Within r²SCAN+rVV10, orthorhombic YSbSe$_3$ (Pnma, orthorhombic) (remark: without LO-TO splitting) is found to have a highest-frequency Γ mode without LO–TO splitting of 220 cm⁻¹.